First-principles data

r2SCAN+U run on Mg3MnO4 [I4/mmm] finished: Pugh's ratio B/G = 1.47, compressional wave velocity = 8.74 km/s, shear-wave speed c_s = 5.22 km/s, Debye velocity = 5.78 km/s, Θ_D = 804 K, minimum lattice thermal conductivity κ_min = 2.3 W/mK
r²SCAN run on Ba4Ti11O26 [P1] finished: Ba 5p PDOS per atom integrated over occupied states = 5.9, occupied Ba 5p band centre relative to the VBM = -10.16 eV, Ti 3d PDOS per atom integrated over occupied states = 2.0, occupied Ti 3d band centre relative to the VBM = -2.74 eV, O 2p PDOS per atom integrated over occupied states = 4.9, occupied O 2p band centre relative to the VBM = -1.95 eV
r²SCAN run on Mg8Ir2Ag [C2/m, no. 12] finished: calculated E_g = 0.00 eV
r²SCAN run on Y2Ni4PdGa3 [P-4m2, no. 115] finished: Ni–Ga nearest-neighbor distance = 2.37 Å, Ni–Pd nearest-neighbor distance = 2.51 Å, Y–Ni nearest-neighbor distance = 2.90 Å